r²SCAN gives a neutral Ag vacancy in Mo3Ag (space group Cmmm) (36-atom cell) (remark: doubtful: a label or description may not fit the structure that was computed) a mean outward shift of the defect site's first shell of neighbours of -0.047 Å.
HSE06 predicts that the (100) surface of tetragonal barium aluminum sulfide (space group I422) (3.8 Å thick) has a calculated band gap of 3.96 eV. As measured, bulk BaAl2S4 (cubic, Pa-3) has a band gap of 4.1 eV.
r²SCAN predicts that trigonal Ti8Al2CN5 (space group P-3m1) has a formation energy of -1.53 eV per atom.
LDA (VWN) predicts that tetragonal MgZn6O7 (space group I-4m2) has a calculated widest gap near the Fermi level of 0.915 eV and a calculated gap between filled and empty levels of 0.915 eV.
G0W0+BSE predicts that triclinic KNa3H4S4 (space group P1) has a median energy of the optical transitions of 8.218 eV.
r2SCAN+D3(BJ)-ATM predicts that a Si substitutional on B (site 1 of 2) in triclinic InAl3B2As6 (space group P1) (1 out of 4) (remark: doubtful) has a net spin moment of the cell of 0.166 μB and a largest spin moment on one atom of 0.033 μB.
r2SCAN+rVV10 predicts that the (001) surface of orthorhombic ScZnIn2 (space group Cmcm) (12.4 Å thick) has a work function of 4.05 eV.
PBEsol+DMFT gives the (110) surface of cubic HfMnIr2 (space group Fm-3m) (8.9 Å thick) a largest lasting moment of a d shell in the paramagnet of 4.068 μB and a largest instantaneous moment of a d shell of 4.155 μB.
MACE-MPA-0 (machine-learned potential) gives tetragonal BaMg2AgGa (space group I4mm) a volume of 26.7 Å³ per atom.
MACE-MPA-0 (machine-learned potential) gives trigonal Ru2Co7Cu7 (space group P3m1) a bulk modulus of 165 GPa.
HSE12s gives the (010) surface of orthorhombic copper germanium sulphide (space group Fdd2) (11.2 Å thick) an electron affinity of 4.22 eV.
r²SCAN predicts that a Zr substitutional on Ti (site 1 of 2) in rhombohedral HfTi2Cr2N5 (space group R3m) (1 out of 8) has a density of states within about 0.4 eV of the Fermi level of 0.262 states/eV per atom, a spin polarisation near the Fermi level of -13.28 %, a net spin moment of the cell of 19.96 μB and a largest spin moment on one atom of 2.660 μB.
OFR2 predicts that La2Al2SiGeO10 (space group C2) (remark: doubtful) has a hole mass (harmonic mean over directions) of 3.052 m_e.
HISS predicts that a sheet of VTe2H (space group R3m) (1 layer) has an electron affinity of 3.69 eV.
r²SCAN predicts that the (001) surface of orthorhombic Mn2Pt6Ni (space group Fmmm) (17.4 Å thick) (remark: not the ground state) has a surface energy of 2.09 J/m².
r2SCAN+D3(BJ) gives a neutral I monovacancy in trigonal ZrVI6 (space group P-31m) (pure-element reservoirs, 24-atom supercell) (remark: not the ground state) a formation energy of 2.69 eV.